r²SCAN run on CaCu2O4 [I41/a], neutral Ca vacancy, Ca-rich finished: energy of formation = 10.80 eV
r²SCAN run on AgZnPO4 [P21/c], neutral Zn vacancy, Zn-rich (remark: ends as Ag on Zn's site beside a vacancy of Ag) finished: energy of formation = 5.09 eV
r²SCAN run on TiNiSb [F-43m], neutral Ti vacancy, Ti-rich finished: energy of formation = -0.51 eV
r²SCAN run on STAS (Sr₃Al₃TaSi₂O₁₄), neutral missing Al atom (v_Al), Al-rich finished: energy of formation = 12.83 eV
r²SCAN+U run on tetragonal ZnV₂O₄ [#88], neutral missing O atom (Va_O), O-rich finished: energy of formation = 5.53 eV
r²SCAN run on orthorhombic Mo₅Al₂₂ [#43], neutral missing Mo atom (v_Mo), 16b site (0.03, 0.14, 0.77), under Mo-rich conditions finished: energy of formation = 2.84 eV
r²SCAN run on cubic Zr₄Pt₂N [#227], neutral missing N atom (v_N), N-rich finished: energy of formation = 4.42 eV
r²SCAN run on Y2MoO6 [I41/acd], neutral Mo vacancy, Mo-rich finished: energy of formation = 11.03 eV
r²SCAN run on B2 NiGa [Pm-3m], neutral Ga vacancy, Ga-rich (remark: ends as Ni on Ga's site beside a vacancy of Ni) finished: energy of formation = 0.63 eV
r²SCAN run on monoclinic ordered Hf₀.₅Zr₀.₅O₂ [#4], neutral missing Zr atom (v_Zr), Zr-rich finished: energy of formation = 15.59 eV
r²SCAN run on orthorhombic SrSnO3 [Pnma], neutral Sn vacancy, Sn-rich finished: energy of formation = 10.75 eV
r²SCAN run on monoclinic ordered In₀.₁₂₅Ga₀.₈₇₅N [#8], neutral missing In atom (v_In), In-rich finished: energy of formation = 5.81 eV
r²SCAN run on monoclinic Y₂O₃ [#12], neutral missing Y atom (v_Y), Y-rich chemical potentials, position 4i, (x, y, z) = (0.14, 0, 0.49) finished: energy of formation = 13.10 eV
r²SCAN run on NbCrP [Pnma], neutral P vacancy, P-rich finished: energy of formation = 4.32 eV
r²SCAN run on 2H-AgAlO₂, neutral missing Ag atom (v_Ag), Ag-rich finished: energy of formation = 1.45 eV
r²SCAN run on tetragonal Mo₅B₂P [#140], neutral missing P atom (v_P), P-rich finished: energy of formation = 2.89 eV
r²SCAN+rVV10 run on CdInPS [R3m], neutral S vacancy, S-rich finished: energy of formation = 3.10 eV
r²SCAN run on cubic Co₃NiSi₈ [#221], neutral missing Ni atom (v_Ni), Ni-rich finished: energy of formation = 2.45 eV
r²SCAN run on hexagonal YbRe₃O₁₂ [#176], neutral missing Re atom (v_Re), Re-rich finished: energy of formation = 6.98 eV
r²SCAN+rVV10 run on triclinic Cs₂LiNbS₄ [#2], neutral missing Li atom (v_Li), Li-rich finished: energy of formation = 3.77 eV
r²SCAN run on C54 TiGe₂ [#70], neutral missing Ti atom (v_Ti), Ti-rich finished: energy of formation = 3.22 eV
r²SCAN run on WO3 [P-421m], neutral W vacancy, W-rich finished: energy of formation = 13.82 eV
r²SCAN run on Lu₂MnS₄ thiospinel, neutral missing Mn atom (v_Mn), Mn-rich finished: energy of formation = 4.40 eV
r²SCAN run on TiSn3O8 [Immm], neutral Sn vacancy, site 2b at 0 0.5 0.5, Sn-rich finished: energy of formation = 11.05 eV